beta-Ga$_{2}$O$_{3}$ (C2/m), $\mathrm{Be_{Ga}}$–$\mathrm{Si_{Ga}}$ complex, charge 0, at a 4-fold site of Ga, C1 symmetry, local vibrational mode: the highest of 4, mainly a stretch of O-Si
functional: PBEsol at r2SCAN's lattice
remark: its lab check passed, but had no case like this
harmonic frequency ω: 882 cm⁻¹

Zn on the Ru site at the Σ3 (111)[1$\bar{1}$0] symmetric tilt grain boundary of CsCl-type RuAl, 6.49 solutes per nm² of boundary
functional: r²SCAN
closest Zn-Ru approach: 2.46 Å
closest Zn-Al approach: 2.60 Å
Bader charge q$_{B}$ of the Zn impurity: -0.45 e
grain boundary expansion relative to the clean boundary, measured along the boundary normal: 0.13 Å

diamond cubic Si, $\mathrm{In_{Si}}$–$\mathrm{S_{Si}}$ complex, charge 0, spin 1/2, about C3v symmetry, nucleus: Si with 3 Si at 2.34 to 2.35 Å and 1 S at 2.39 Å, with the most spin, mean of 3 alike
functional: HSE
remark: probably depends on the cell's size; the isotropic part lacks core polarization
²⁹Si Fermi contact term: -37.8 MHz
anisotropic HF interaction constant b for ²⁹Si (defined by A∥ = a + 2b): -12.2 MHz

elementary step Mo((CH$_{3}$)$_{3}$CN)2(N(CH$_{3}$)$_{2}$)2(ads) → Mo((CH$_{3}$)$_{3}$CN)(N(CH$_{3}$)$_{2}$)2(ads) + (CH$_{3}$)$_{3}$CN(ads) on CH$_{3}$-precovered Mo(321) (5.4 CH$_{3}$ nm⁻²), 1.67 nm² surface supercell
functional: rev-vdW-DF2
remark: this method missed its lab check on clean surfaces' barriers; the layer rearranges into a higher form than its reference, and a lower one may exist; an adsorbed state may be short-lived; the barrier may be far too high, as the path may not begin at the reactant's lowest pose; the search may have missed a lower arrangement of the layer; no saddle was found on the path
E$_{max}$(proposed path) − E(adsorbed reactant): 0.61 eV

a Si dangling bond (backed by two Si and one O) near the interface of HfO2/SiO2 on Si(001) (model 2), 0.5 Å into the Si from interface 1, the upper (001) face of Si against SiO2, total charge 0, reaction: Si• + H2 → Si-H + H
functional: HSE
remark: one path at one site in one model; this method missed its lab check
total-energy change from separated reactants to separated products: 0.89 eV

alpha-quartz SiO$_{2}$, $\mathrm{Mg_{Si}}$–$\mathrm{S_{O}}$ complex, charge +1, spin 1/2, about C1 symmetry, nucleus: S with 1 O at 1.59 Å and 1 Si at 2.32 Å, part of the defect and with the most spin
functional: r2SCAN on HSE06 geometries
remark: this charge is never the stable one
³³S NQCC: -36.8 MHz
integrated spin magnetization in the atom's Voronoi volume: 0.649 electrons

bond cleavage in CH$_{3}$CH$_{2}$OH* to yield CH$_{2}$CH$_{2}$OH* and H* on Ru(0001) with an acetylacetonate adlayer of 2.5 ligands nm⁻², 1.59 nm² cell, acac: acetylacetonate
functional: harmonic transition-state theory on rev-vdW-DF2
remark: this method missed its lab check on clean surfaces' barriers
log10 k$_{f}$(200 °C) in s⁻¹: 6.1
log10 k$_{f}$(300 °C) in s⁻¹: 7.2
log10 k$_{f}$(400 °C) in s⁻¹: 8.0
log10(k$_{rev}$/s⁻¹) at 300 °C, per site at unit coverages: 9.0

reaction Rh(MeCp)(chd)* → Rh(cyclo[C(CH2)CHCHCHCH])(chd)* + H* on Rh(211) precovered with 11.2 H per nm², 1.78 nm² cell, chd: 1,3-cyclohexadiene
functional: harmonic transition-state theory on r2SCAN+rVV10//rev-vdW-DF2
remark: the same calculation in rev-vdW-DF2 missed its lab check on clean surfaces' barriers; the saddle has no imaginary mode on a rigid slab; the slab's lower magnetic state isn't used; may be too fast, as any rise to the separated fragments isn't counted
log10 of the probability of reaction per impinging gas molecule at 300 °C, provided the layer does not block it: 0.0

4H-SiC(000$\bar{1}$) surface with every top C atom bearing one H, once 8.1 H/nm² have been adsorbed, removal of one surface atom as SiH4(g), surface unit cell of 0.98 nm²
functional: HSE06//r2SCAN+rVV10
remark: not checked against measurements; a rebuilt layer, which a real surface needn't reach; an upper bound; not fully relaxed; on the hexagonally stacked one of this polytype's two terraces
E$_{rem}$, lowest value among the sites found, any ligands sourced from the surface: 3.89 eV

Ni(iPr-amd)2(ads) → Ni(CH$_{3}$CH(CH$_{3}$)NC(CH$_{3}$)NC(CH$_{3}$)CH$_{3}$)(iPr-amd)(ads) + H(ads) on CH$_{3}$CH(CH$_{2}$)CH$_{3}$-precovered (1.8 per nm²) Al/Ni-terminated NiAl(110), 1.64 nm² cell, iPr-amd: N,N'-diisopropylacetamidinate
functional: RPBE//rev-vdW-DF2
remark: any barrier to entering the layer is left out
E$_{TS}$ − E(gas-phase reactant): 3.51 eV

hydroxyl-terminated monoclinic HfO$_{2}$ ($\bar{1}$11) (terminal OH: 2.3 nm⁻², bridging OH: 2.3 nm⁻², H$_{2}$O: 2.3 nm⁻²), N atom (in C6H19HfN3; bonded to 2 C and Hf, and to Hf of the surface) of reacted Hf(NMe2)4 (split into C6H19HfN3 (with H from the slab, on Hf and O) and C2H7N (with H from the slab, with no bond to the surface)), areal coverage of 0.76 per square nanometer
functional: r2SCAN ΔSCF on r2SCAN+rVV10 geometries
remark: its lab check passed, but had no case like this; other products may be lower
N 1s binding energy (referenced to the vacuum level of the adsorbate-free surface, calibrated to one measured line): 402.80 eV

amorphous Si3N4 with 4.3 NH2 and 4.3 NH per nm², etch step (*N)2(*NH)Si(NH2) + HF(g) + HF(g) → (*N)(*NH)SiF(NH2) + *NH + HF(g) (HF breaking the Si-N back bond (to *N), with a second HF as the proton's relay), at the Si that starts bonded to N at 1.71, N at 1.71, N at 1.81 and N at 1.85 Å, whose 1.81 Å bond breaks, 1.16 nm² cell
functional: r2SCAN+rVV10
remark: a proton is already shared or passed in the adsorbed state; one patch of a glass that a learned potential made; one site of one small amorphous model; the surface is metastable, as it has a lower form
change in zero-point energy from the adsorbed reactant to the transition state: 0.05 eV
ZPVE correction to ΔE$_{coads}$ of the two molecules in the pre-reaction state: 0.19 eV